DFT (PBEsol) predicts that a neutral native O interstitial in ScCu₂InO₄ (space group R3̄m, No. 166) (32-atom cell) (remark: doubtful: the moment doesn't fit the electron count, so bands are partly filled on this k-mesh) has a theoretical energy gap between occupied and unoccupied states of 0.000 eV.
hybrid DFT (HSE06) predicts that a neutral Ti antisite on the Cr site in Cr₃GaTiSe₈ (space group R3m, No. 160) (26-atom cell) has a theoretical energy gap between occupied and unoccupied states of 0.638 eV, a total spin magnetic moment of the cell of 16 μ_B and a maximum atom-resolved spin moment of 3.151 μ_B.
DFT (r2SCAN) predicts that a neutral native Re interstitial in Re₂SeTe₃ (space group P1̄, No. 2) (36-atom cell) has a theoretical energy gap between occupied and unoccupied states of 0.083 eV.
DFT (r2SCAN) gives Bi-site Sn (site 1 of 2) in Rb₃KNa₂Bi₂ (space group P3m1, No. 156) (1 in 8) a theoretical energy gap between occupied and unoccupied states of 0.037 eV.
DFT (PBEsol) predicts that Li-site Pt in lithium hexafluorogermanate (space group P4₂/mnm, No. 136) (1 in 8) has a theoretical energy gap between occupied and unoccupied states of 0.141 eV.
HISS predicts that Y₄CSn₂ (space group I4/mmm, No. 139) has a theoretical energy gap between occupied and unoccupied states of 0.000 eV.
DFT (r2SCAN) predicts that Te-site P (next to 5 Pb and 1 Sn) in Pb₆SnTe₇ (space group R3̄, No. 148) (1 in 14) has a theoretical energy gap between occupied and unoccupied states of 0.000 eV.
DFT (PBEsol) predicts that a neutral Pb-on-Te antisite in Pb4SSe2Te (space group Cmmm) (32-atom cell) has a theoretical energy gap between occupied and unoccupied states of 0.000 eV.
r2SCAN+D3(BJ) gives S-site Cl (site 3 of 5) in a sheet of Hf₃Ti₂S₁₀ (1 in 20) a theoretical energy gap between occupied and unoccupied states of 0.000 eV.
DFT-LDA gives Al-site Hg (site 1 of 2) in Ga₃Al₂N₄P (space group Cm, No. 8) (1 in 6) a theoretical energy gap between occupied and unoccupied states of 0.000 eV.
hybrid DFT (HSE06) gives Fe substituting for Ga (site 1 of 4) in In2Ga4As5Sb (space group Pm) (1 in 8) (remark: doubtful: the moment doesn't fit the electron count, so bands are partly filled on this k-mesh) a theoretical energy gap between occupied and unoccupied states of 0.000 eV, a total spin magnetic moment of the cell of 4 μ_B and a maximum atom-resolved spin moment of 3.492 μ_B.
DFT (PBEsol) gives Bi substituting for As in TaAs (space group I41md) (1 in 18) a theoretical energy gap between occupied and unoccupied states of 0.000 eV.
hybrid DFT (HSE06) gives Ga-site Sn (next to 4 Sb) in Ga₄Al₂AsSb₅ (space group P1, No. 1) (1 in 12) a theoretical energy gap between occupied and unoccupied states of 0.000 eV.
hybrid DFT (HSE06) gives a neutral N vacancy defect in Ga₂Al₂NP₃ (space group R3m, No. 160) (32-atom cell) a theoretical energy gap between occupied and unoccupied states of 0.000 eV.
r2SCAN+SOC gives Te-site S (3-fold site) in SnSb₂Te₄ (space group R3̄m, No. 166) (1 in 16) a theoretical energy gap between occupied and unoccupied states of 0.197 eV.
HSE06+D3(BJ) predicts that In-site Pb in InGaSe₂ (space group Pmma, No. 51) (1 in 8) has a theoretical energy gap between occupied and unoccupied states of 0.000 eV.
DFT (PBEsol) gives Ge-site Sb (site 1 of 3) in Ge₃Si (space group Pmma, No. 51) (1 in 24) a theoretical energy gap between occupied and unoccupied states of 0.000 eV.
SCAN0 gives S-site P in Ag₂Al₂SSe₃ (space group C2, No. 5) (1 in 4) a theoretical energy gap between occupied and unoccupied states of 2.027 eV, a total spin magnetic moment of the cell of 1 μ_B and a maximum atom-resolved spin moment of 0.286 μ_B.
GAM gives monoclinic cobalt metagermanate a theoretical energy gap between occupied and unoccupied states of 0.000 eV.
hybrid DFT (HSE06) predicts that N-site O (5-fold site) in K₂BC₃N₃ (space group Fdd2, No. 43) (1 in 12) has a theoretical energy gap between occupied and unoccupied states of 2.440 eV, a total spin magnetic moment of the cell of 1 μ_B and a maximum atom-resolved spin moment of 0.219 μ_B.
DD-r2SCANH gives neutral H in an interstitial position in tetragonal strontium titanate (40-atom cell) a theoretical energy gap between occupied and unoccupied states of 0.000 eV.
GAM predicts that O-site N (site 3 of 4) in BaGa₄O₇ (space group C2/c, No. 15) (1 in 14) has a theoretical energy gap between occupied and unoccupied states of 1.098 eV.
DFT-LDA gives Ag substituting for Zr in ZrS3 (space group P21/m) (25% Ag) a theoretical energy gap between occupied and unoccupied states of 0.000 eV.
DFT (r2SCAN) predicts that S-site N (next to 3 Cd and 3 Pb) in Pb₂Cd₂SnS₅ (space group R3̄m, No. 166) (1 in 20) has a theoretical energy gap between occupied and unoccupied states of 0.000 eV.